First-principles data

CuPdNi2Ge2 (No. 99) by GGA-PBEsol (remark: without LO-TO splitting) -> highest optical phonon frequency at Γ 279 cm^-1
GaAlBAs3 (Imm2) by GGA-PBEsol (remark: without LO-TO splitting) -> highest optical phonon frequency at Γ 581 cm^-1
Ba2LuPO6 (No. 225), +1.6% biaxial strain parallel to (001) by r²SCAN (remark: without LO-TO splitting) -> highest optical phonon frequency at Γ 739 cm^-1
Hf4CF3 (No. 221) by GGA-PBEsol (remark: without LO-TO splitting) -> highest optical phonon frequency at Γ 428 cm^-1
Sc3PTe2 (No. 139) by GGA-PBEsol (remark: without LO-TO splitting) -> highest optical phonon frequency at Γ 411 cm^-1
Rb3TlCl4 (No. 139), +3% biaxial strain parallel to (100) by r²SCAN (remark: without LO-TO splitting) -> highest optical phonon frequency at Γ 139 cm^-1
K4Na2AsSb (No. 187) by HSE (remark: without LO-TO splitting) -> highest optical phonon frequency at Γ 169 cm^-1
Ba3In2As3P (No. 5), external pressure of 2 GPa by r²SCAN (remark: without LO-TO splitting) -> highest optical phonon frequency at Γ 312 cm^-1